First-principles data

ordered Ta₂W₀.₅Mo₂.₅ (space group P4/mmm, #123) by EAM (force field) -> bulk modulus 233 GPa
Ti₅GeSi₂ (space group Ama2, #40) by EV93 -> density of states within about 0.4 eV of the Fermi level 0.686 states/eV per atom
Pb₆SSeTe₄ (space group P1, #1), neutral interstitial S, 36-atom cell, from the pure elements by hybrid DFT (HSE06) (remark: doubtful: it includes the strain energy of another functional's geometry) -> defect formation energy 1.12 eV
SrNiGa₃(100) (space group I4mm, #107), 4.3 Å film by HSE12s -> work function 3.37 eV
V₈Au(100) (space group I4/mmm, #139), 4.4 Å film by DFT (PBEsol) -> work function 3.80 eV
Co5Pt2 (space group C2/m), (001) surface, 11.4 Å film by DFT (PBEsol) -> work function 4.70 eV
CsAu2As (space group Cmcm) by DFT (PBEsol) -> volume 32.5 Å³/atom
AlB3As4 (space group R3m), Te substituting for As (site 4 of 4), 1 in 16 by DFT (PBEsol) -> substitution energy 1.76 eV